DFT results

At the HSE06 level, the P_Si–H complex near the Si(001)/Si₄O₅N₂ interface (1.0 Å deep in Si, measured from interface 1) (remark: one site in one model; one charge is only metastable; this method missed its lab check) shows a Fermi energy relative to the Si VBM at which charge states +1 and 0 are equally stable of -0.15 eV.

At the TASK level, an O vacancy near the interface of HfO₂/SiO₂ on Si(001) (a-HfO₂, 0.9 Å from interface 3 = 2nd SiO₂/HfO₂ interface, 2×Hf, 1×Si bonded) (remark: one site in one model; one charge is only metastable; the same calculation in HSE06 missed its lab check) shows a Fermi energy relative to the Si VBM at which charge states +1 and 0 are equally stable of -0.43 eV.

At the HISS level, N on Si's site with added H near the interface of nitrided SiO2 on Si(001) (2.6 Å deep in Si, measured from interface 1) (remark: one site in one model; the passivant doesn't stay bonded at the defect; includes a wider rearrangement of the stack; the same calculation in HSE06 missed its lab check) shows a Fermi energy relative to the Si VBM at which charge states +2 and +1 are equally stable of 0.01 eV, a Fermi energy relative to the Si VBM at which charge states +1 and 0 are equally stable of 0.66 eV and a Fermi energy relative to the Si VBM at which charge states 0 and -1 are equally stable of 1.24 eV.